1. rhombohedral Ga7Te10(01-12) with a cubic NiAl(110) overlayer: r2SCAN+rVV10 minimum interfacial distance 2.27 Å, interface dipole (ID) 0.115 eV